HSE06 on r²SCAN geometries predicts that an O atom (bonded to 2 In and 1 Ga at 1.81 to 2.07 Å) in amorphous In-Ga oxide (In:Ga = 3:1) (defect-free, quenched sample 3) (remark: such values missed their lab check; a learned potential made the glass) has a ¹⁷O C_Q of 6.51 MHz.
GGA-PBEsol gives Zn on Ti's site next to a vacancy of Ti in α-Ti [P63/mmc] (in the lowest form on its migration path) (remark: a rival form or path lies close; this method missed its lab check) a relaxation volume of -10.2 Å3.
rev-vdW-DF2 gives H_Al in Al3Sc(111) (Al/Sc-terminated, site depth 4.9 Å) (H sits at the side of the vacancy, whose formation is included) (remark: this method missed its lab check on pure metals) a substitution energy (H taken from gaseous ½ H2, Al returned to solid Al) of 1.56 eV.
HSE06-D3(BJ)//r²SCAN+rVV10 predicts that a neutral Ge atom on Si's site in 2×1-reconstructed clean Si(001) surface at +1.5% biaxial in-plane strain (2.44 nm² simulation cell) (remark: r2SCAN+rVV10 missed its lab check) has an E_seg(9→6), negative = favourable of 0.00 eV.
scalar-relativistic Hartree-Fock gives a free pair of neutral strontium and zirconium atoms (lowest state identified, atoms colliding head-on, vs. initial relative kinetic energy) (remark: not checked against measurements) a turning-point distance for a collision energy of 1000 eV of 0.645 Å and a turning-point distance for a collision energy of 3000 eV of 0.4625 Å.
ωB97X-D3(BJ) gives gaseous HfOI2⁺ (doublet, cation of: diiodooxohafnium) a ZPE of 0.110 eV.
scalar-relativistic Hartree-Fock predicts that an isolated pair of neutral Tl atoms (lowest electronic state found, relative to the separate atoms) (remark: not checked against measurements) has an interaction energy at a separation of 1 Å of 422.0 eV and an interaction energy at a separation of 1.1 Å of 274.2 eV.
r²SCAN gives N on O's site next to Zr on In's site in bixbyite In2O3 [Ia-3] (charge 0, on the In site with 6 O at 2.13 to 2.23 Å, atom: Zr with 1 N at 2.07 Å and 5 O at 2.09 to 2.24 Å, part of the defect) a QTAIM atomic charge of Zr in the ground state of 2.57 e.